Calculated properties

r2SCAN+rVV10 gives amorphous Sn68Zn23Hf9 oxide (remark: a learned potential made the glass) a density of 6.62 g/cm³.
r2SCAN with HSE06's shift gives amorphous Zn73Sn27 oxide (remark: a learned potential made the glass) a refractive index at 633 nm of 2.088.
r2SCAN+rVV10 gives La₀.₅₄Y₀.₂₄Al₀.₂₂O₀.₇₇N₀.₄₉ glass (remark: a learned potential made the glass) a Cahill-Pohl minimum thermal conductivity at 300 K of 0.78 W/(m K), a Cahill-Pohl minimum thermal conductivity at high temperature of 0.86 W/(m K), a longitudinal speed of sound of 4.94 km/s and a transverse speed of sound of 2.49 km/s.
r2SCAN+rVV10 predicts that In₂O₃–GeO₂ glass (73.9 mol% In₂O₃, 26.1 mol% GeO₂) (remark: a learned potential made the glass) has a Cahill-Pohl minimum thermal conductivity at 300 K of 0.89 W/(m K), a Cahill-Pohl minimum thermal conductivity at high temperature of 0.99 W/(m K), a longitudinal speed of sound of 4.99 km/s and a transverse speed of sound of 2.46 km/s.
r2SCAN+rVV10 predicts that HfO₂–TiO₂–WO₃ glass (50 mol% HfO₂, 33 mol% TiO₂, 17 mol% WO₃) (remark: a learned potential made the glass) has an electronic dielectric constant of 4.52 and a static dielectric constant of 20.0.
r2SCAN+rVV10 gives TiO₂–Nb₂O₅–TeO₂ glass (74.3 mol% TiO₂, 4.7 mol% Nb₂O₅, 20.9 mol% TeO₂) (remark: a learned potential made the glass) a density of 4.24 g/cm³.
r2SCAN+rVV10 predicts that HfO₂–Al₂O₃–La₂O₃–ZrO₂ glass (45.2 mol% HfO₂, 19.9 mol% Al₂O₃, 17.1 mol% La₂O₃, 17.8 mol% ZrO₂) (remark: a learned potential made the glass) has a mean Born charge (Al) of 2.84 e, a mean Born charge (Hf) of 4.70 e, a mean Born charge (La) of 4.19 e, a mean Born charge (O) of -2.34 e and a mean Born charge (Zr) of 4.78 e.
r2SCAN+rVV10 gives ZrO₂–ZnO–HfO₂–Ta₂O₅ glass (48.4 mol% ZrO₂, 31.6 mol% ZnO, 14.7 mol% HfO₂, 5.3 mol% Ta₂O₅) (remark: a learned potential made the glass) a density of 6.50 g/cm³.